Gd on the In site in tetragonal InAlP2 (#115) (chemical potentials referenced to the elemental phases) was studied in rev-vdW-DF2 with HSE06 band edges (remark: the guest's 4f shell is frozen; not checked against measurements), where its formation energy with the Fermi level at midgap equals -0.85 eV and its stable charge state q at midgap E_F equals 0.00 e. Al on Bi's site in BiSbTe3 (P2/m) (an ordered alloy, with the pure elements as reservoirs) was studied in HSE06 (remark: an unsure finite-size correction; not checked against measurements), where its formation energy with the Fermi level at midgap equals -0.42 eV, its stable charge state q at midgap E_F equals 0.00 e and its E_f(q = 0, E_F = E_VBM) equals -0.42 eV. Within rev-vdW-DF2 with HSE06 band edges, Be on the Dy site in cubic Dy2O3 (#206) (8a site, 6-fold coordinated by O, average neighbour distance 2.28 Å, with elemental reservoirs) (remark: the guest's 4f shell is frozen; not checked against measurements) is found to have a formation energy with the Fermi level at midgap of 5.05 eV and a stable charge state q at midgap E_F of -1 e. The Co interstitial in cubic Mg3CdTe4 (#215) (ordered structure, atoms exchanged with the bulk elements) was studied in rev-vdW-DF2 with HSE06 band edges (remark: a lower state may be missing; not checked against measurements), where its formation energy with the Fermi level at midgap equals 2.30 eV and its stable charge state q at midgap E_F equals 1 e. Ce on W's site in WO3 (P21/c) (with the pure elements as reservoirs) was studied in r2SCAN with HSE06 band edges (remark: not checked against measurements), where its formation energy with the Fermi level at midgap equals 0.89 eV and its stable charge state q at midgap E_F equals -2 e. Interstitial C in MgZn3Se4 (P-43m) (an ordered alloy, with the pure elements as reservoirs) was studied in r2SCAN with HSE06 band edges (remark: a lower state may be missing; not checked against measurements), where its formation energy with the Fermi level at midgap equals 5.32 eV and its stable charge state q at midgap E_F equals 0.00 e. The Ni interstitial in alpha-quartz GeO2 (#152) (chemical potentials referenced to the elemental phases) was studied in HSE06 (remark: a lower state may be missing; a hybrid suits this metal reservoir poorly; not checked against measurements), where its formation energy with the Fermi level at midgap equals -0.16 eV, its stable charge state q at midgap E_F equals 2 e, its E_f(q = +2, E_F = E_VBM) equals -5.74 eV, its E_f(q = +1, E_F = E_VBM) equals -2.67 eV and its E_f(q = 0, E_F = E_VBM) equals 2.55 eV. Within rev-vdW-DF2 with HSE06 band edges, Br on Sb's site in Al2SbAs (P-4m2) (an ordered alloy, with the pure elements as reservoirs) (remark: not checked against measurements) is found to have a formation energy with the Fermi level at midgap of 0.41 eV and a stable charge state q at midgap E_F of 2 e. Re on the Be site in bromellite (BeO) (chemical potentials referenced to the elemental phases) was studied in r2SCAN with HSE06 band edges (remark: not checked against measurements), where its formation energy with the Fermi level at midgap equals 11.21 eV and its stable charge state q at midgap E_F equals 1 e. Within HSE06, S on the Se site in rock-salt PbSe (#225) (chemical potentials referenced to the elemental phases) (remark: not checked against measurements) is found to have a formation energy with the Fermi level at midgap of 0.05 eV, a stable charge state q at midgap E_F of 0.00 e and an E_f(q = 0, E_F = E_VBM) of 0.05 eV. Within HSE06, Ce on the Al site in monoclinic Al7BN8 (#8) (ordered alloy, Wyckoff 4b, NN: 4 N, d_avg = 1.90 Å, Δμ_i = 0 vs. pure elements) (remark: a hybrid suits this metal reservoir poorly; not checked against measurements) is found to have a formation energy with the Fermi level at midgap of 1.66 eV, a stable charge state q at midgap E_F of 1 e, an E_f(q = +2, E_F = E_VBM) of -1.13 eV, an E_f(q = +1, E_F = E_VBM) of -0.86 eV, an E_f(q = 0, E_F = E_VBM) of 1.81 eV and an E_f(q = -1, E_F = E_VBM) of 6.25 eV. Bi on the P site in cubic InAl3P4 (#215) (ordered structure, atoms exchanged with the bulk elements) was studied in HSE06 (remark: not checked against measurements), where its formation energy with the Fermi level at midgap equals 1.91 eV, its stable charge state q at midgap E_F equals 0.00 e, its E_f(q = +1, E_F = E_VBM) equals 1.68 eV and its E_f(q = 0, E_F = E_VBM) equals 1.91 eV.